DFT (r2SCAN) predicts that V4Au2CN (space group P-3m1, No. 164) has a real part of the dielectric constant at a wavelength of 633 nm of 1.2 and an imaginary dielectric function ε2(633 nm) of 35.

DFT (r2SCAN) gives ZrNi4Ga3 (space group R-3m) a real part of the dielectric constant at a wavelength of 633 nm of -2.9 and an imaginary dielectric function ε2(633 nm) of 16.

DFT (r2SCAN) gives Ti4CSe5 (space group C2/m) a real part of the dielectric constant at a wavelength of 633 nm of 3.5 and an imaginary dielectric function ε2(633 nm) of 13.

DFT (r2SCAN) gives Ca2Ag6Ga3 (space group P-62m, No. 189) a real part of the dielectric constant at a wavelength of 633 nm of -18 and an imaginary dielectric function ε2(633 nm) of 16.

DFT (r2SCAN) gives double hexagonal close-packed Ce (space group P6_3/mmc, No. 194) a real part of the dielectric constant at a wavelength of 633 nm of -10 and an imaginary dielectric function ε2(633 nm) of 46.

DFT (r2SCAN) gives Sr2Au15Sn2 (space group R-3m, No. 166) a real part of the dielectric constant at a wavelength of 633 nm of -9.4 and an imaginary dielectric function ε2(633 nm) of 13.

DFT (r2SCAN) gives Zr2Pd3Zn2 (space group C2/m, No. 12) a real part of the dielectric constant at a wavelength of 633 nm of -0.57 and an imaginary dielectric function ε2(633 nm) of 15.

DFT (r2SCAN) gives YRh2Ga (space group Fm-3m, No. 225) a real part of the dielectric constant at a wavelength of 633 nm of -3.8 and an imaginary dielectric function ε2(633 nm) of 12.

DFT (r2SCAN) predicts that Ta4GeC2P (space group P-6m2) has a real part of the dielectric constant at a wavelength of 633 nm of 0.18 and an imaginary dielectric function ε2(633 nm) of 25.

DFT (r2SCAN) gives MoMnFe4 (space group F-43m, No. 216) a real part of the dielectric constant at a wavelength of 633 nm of 2.4 and an imaginary dielectric function ε2(633 nm) of 36.

DFT (r2SCAN) predicts that Y3Rh8Pt (space group R-3m, No. 166) has a real part of the dielectric constant at a wavelength of 633 nm of -12 and an imaginary dielectric function ε2(633 nm) of 26.

DFT (r2SCAN) gives Ni9IrZn2 (space group P4/mmm) a real part of the dielectric constant at a wavelength of 633 nm of -14 and an imaginary dielectric function ε2(633 nm) of 25.

DFT (r2SCAN) gives FeNi3 (space group C2/m, No. 12) a real part of the dielectric constant at a wavelength of 633 nm of -7.7 and an imaginary dielectric function ε2(633 nm) of 27.

DFT (r2SCAN) predicts that Sc3Zr2Ag (space group P4/mmm) has a real part of the dielectric constant at a wavelength of 633 nm of -3.9 and an imaginary dielectric function ε2(633 nm) of 17.

DFT (r2SCAN) gives HfWMn2 (space group P4/mmm, No. 123) a real part of the dielectric constant at a wavelength of 633 nm of 16 and an imaginary dielectric function ε2(633 nm) of 37.

r2SCAN+rVV10 gives Ba3Mg2Bi2Sb2 (space group C2/m, No. 12) a real part of the dielectric constant at a wavelength of 633 nm of 16 and an imaginary dielectric function ε2(633 nm) of 6.6.